First-principles data

When In6IrO12 (R-3, no. 148) is calculated with r2SCAN, the volume is 12.2 Å³ per atom.
When Cu3In (P6_3/mmc, no. 194) is calculated with LDA, the magnetic moment is 0.00 μB per atom.
When Na3BaTa4O12 (Im-3, no. 204) is calculated with r2SCAN, the density is 7.54 g/cm³, the energy above competing phases is 7 meV/atom, the cohesive energy is 6.52 eV/atom and the states at Fermi level is 0.15 per eV per atom.
When Sr2YbNb4O8Te (P2_1/m, no. 11) is calculated with PBEsol, the shear modulus is 58 GPa and the Young's modulus is 149 GPa.
In experiments on SiC (cubic, F-43m), the smallest direct gap is 6.0 eV (300 K). We ran HSE06 on silicon carbide (SiC) (Pnnm, no. 58) and found that its theoretical least direct gap is 3.75 eV.
We ran Ziman's formula (on r2SCAN's electron-phonon coupling, with PBEsol's spin-orbit correction) on Ta2W2Mo2C3N3 (Imm2, no. 44) (spin-orbit: if heavy) and found that its rise of the phonon-limited resistivity with temperature at 300 K in r2SCAN, with any correction for spin-orbit coupling is 0.465 % per K.
When PbSnGeTe3 (Cm, no. 8) (temperature: 600, bands: hse06, carriers: holes, doping: 19) is calculated with r2SCAN's bands fitted to HSE06's (with spin-orbit coupling), the band gap of the bands used, in HSE06 with spin-orbit coupling is 0.52 eV.
We ran HSE06 on Pb3Ga4Al6HfO20 (C2/m, no. 12) and found that its theoretical band gap is 4.37 eV.
We ran r2SCAN+rVV10 on AlAsS (P2_13, no. 198) and found that its magnetic moment is 0.00 μB per atom.
When Hf2TiIr3Bi2Sb (I-4m2, no. 119) is calculated with r2SCAN, the bulk modulus is 157 GPa.
We ran r2SCAN on the (111) surface of VO2F (Cc) and found that its surface energy is 0.37 J/m².
We ran r2SCAN+rVV10 on BiAlSe2 (C2/c, no. 15) and found that its formation energy is -0.68 eV per atom.